First-principles data

Calculations on the reaction O-H* + MoO2Cl2 → O-MoO2Cl* + HCl at a full inhibitor layer of acetylacetone (enol) (bound by Hacac → C5H7O2* + H*; 0.7 per nm²) on amorphous SiO2 with 4.1 OH per nm² (1.45 nm² cell, gas at 10 Pa) with transition-state theory on HSE06-D3(BJ)//r2SCAN+rVV10 (remark: not checked against measurements; one patch of a glass that a learned potential made; the slab has a lower form; with estimated vibrations) yield a Arrhenius activation energy of the reaction from the adsorbed state (400 °C) of 0.77 eV, a log10 of the rate constant of the reaction from the adsorbed state in s⁻¹ (400 °C) of 6.6, a log10 of the reverse rate constant in s⁻¹ (400 °C) of 8.9, a Arrhenius activation energy of desorption of the gaseous product (400 °C) of 0.41 eV, a log10 of the rate constant of desorption of the gaseous product in s⁻¹ (400 °C) of 12.0 and a log10 of the reaction probability per collision (400 °C) of -2.9.